{"compound": "Ba2YV3O11", "space_group": "P21/c", "method": "r2SCAN+U", "shear modulus μ [GPa]": 28, "Young's modulus [GPa]": 74}
{"compound": "Ti2In2N", "space_group": "R-3m", "method": "r2SCAN+rVV10", "shear modulus μ [GPa]": 58, "Young's modulus [GPa]": 150}
{"compound": "Cu6Zn3Si", "space_group": "P21/m", "method": "r2SCAN meta-GGA", "shear modulus μ [GPa]": 41, "Young's modulus [GPa]": 111}
{"compound": "K2AuSb", "space_group": "Cmcm", "method": "r2SCAN+rVV10", "shear modulus μ [GPa]": 9, "Young's modulus [GPa]": 24}
{"compound": "double perovskite Sr2CaUO6", "method": "r2SCAN meta-GGA", "shear modulus μ [GPa]": 52, "Young's modulus [GPa]": 134}
{"compound": "Ca2Zn5Si", "space_group": "Amm2", "method": "r2SCAN meta-GGA", "shear modulus μ [GPa]": 28, "Young's modulus [GPa]": 74}
{"compound": "MnFeAl2", "space_group": "Pmmm", "method": "r2SCAN meta-GGA", "shear modulus μ [GPa]": 80, "Young's modulus [GPa]": 195}
{"compound": "Y5Ge3", "space_group": "P63/mcm", "method": "r2SCAN meta-GGA", "shear modulus μ [GPa]": 55, "Young's modulus [GPa]": 133}
{"compound": "Re2Al", "space_group": "I4/mmm", "method": "r2SCAN meta-GGA", "shear modulus μ [GPa]": 154, "Young's modulus [GPa]": 390}
{"compound": "NiVTe2", "space_group": "Pmna", "method": "r2SCAN meta-GGA", "shear modulus μ [GPa]": 13, "Young's modulus [GPa]": 33}
{"compound": "LaLuO2", "space_group": "R-3m", "method": "r2SCAN meta-GGA", "shear modulus μ [GPa]": 96, "Young's modulus [GPa]": 232}
{"compound": "Ni2Co3O8", "space_group": "Imm2", "method": "r2SCAN meta-GGA", "shear modulus μ [GPa]": 76, "Young's modulus [GPa]": 200}
{"compound": "kesterite Cu2ZnGeS4", "method": "r2SCAN+rVV10", "shear modulus μ [GPa]": 37, "Young's modulus [GPa]": 98}
{"compound": "La7Ga16TaO36", "space_group": "P1", "method": "r2SCAN meta-GGA", "shear modulus μ [GPa]": 53, "Young's modulus [GPa]": 142}
{"compound": "CuAg3In", "space_group": "Pnma", "method": "r2SCAN meta-GGA", "shear modulus μ [GPa]": 13, "Young's modulus [GPa]": 38}
{"compound": "Y3AlO6", "space_group": "Cmc21", "method": "r2SCAN meta-GGA", "shear modulus μ [GPa]": 71, "Young's modulus [GPa]": 184}
{"compound": "MgGaAl", "space_group": "Pnma", "method": "r2SCAN meta-GGA", "shear modulus μ [GPa]": 30, "Young's modulus [GPa]": 77}
{"compound": "Ti4P3", "space_group": "I-43d", "method": "r2SCAN meta-GGA", "shear modulus μ [GPa]": 83, "Young's modulus [GPa]": 213}
{"compound": "Hf2ZrIrN", "space_group": "Cmcm", "method": "r2SCAN meta-GGA", "shear modulus μ [GPa]": 92, "Young's modulus [GPa]": 237}
{"compound": "Ta4NbGe3", "space_group": "I4/mcm", "method": "r2SCAN meta-GGA", "shear modulus μ [GPa]": 106, "Young's modulus [GPa]": 272}
{"compound": "Fe2Zn3", "space_group": "I4/mmm", "method": "r2SCAN meta-GGA", "shear modulus μ [GPa]": 46, "Young's modulus [GPa]": 122}
{"compound": "YHfSn", "space_group": "I4/mmm", "method": "GGA-PBEsol", "shear modulus μ [GPa]": 35, "Young's modulus [GPa]": 91}
{"compound": "Nb2Cr2C3", "space_group": "C2/m", "method": "r2SCAN+rVV10", "shear modulus μ [GPa]": 155, "Young's modulus [GPa]": 380}
{"compound": "ZrAsSe", "space_group": "P4/nmm", "method": "r2SCAN+rVV10", "shear modulus μ [GPa]": 46, "Young's modulus [GPa]": 120}
{"compound": "Lu2Co2O7", "space_group": "Fd-3m", "method": "r2SCAN meta-GGA", "shear modulus μ [GPa]": 100, "Young's modulus [GPa]": 260}
{"compound": "Pt5ZnSi", "space_group": "P4/mmm", "method": "r2SCAN meta-GGA", "shear modulus μ [GPa]": 79, "Young's modulus [GPa]": 212}
{"compound": "Pd8Bi", "space_group": "I4/mmm", "method": "r2SCAN meta-GGA", "shear modulus μ [GPa]": 33, "Young's modulus [GPa]": 94}
{"compound": "LaCuGa2", "space_group": "Cmmm", "method": "r2SCAN meta-GGA", "shear modulus μ [GPa]": 47, "Young's modulus [GPa]": 118}
{"compound": "Zn5In2Te8", "space_group": "I-4m2", "method": "r2SCAN+rVV10", "shear modulus μ [GPa]": 21, "Young's modulus [GPa]": 54}
{"compound": "Li2PtSb", "space_group": "F-43m", "method": "r2SCAN meta-GGA", "shear modulus μ [GPa]": 35, "Young's modulus [GPa]": 93}
{"compound": "ZrNbN", "space_group": "P4/nmm", "method": "GGA-PBEsol", "shear modulus μ [GPa]": 103, "Young's modulus [GPa]": 266}
{"compound": "La6CoPb2", "space_group": "Amm2", "method": "r2SCAN meta-GGA", "shear modulus μ [GPa]": 23, "Young's modulus [GPa]": 58}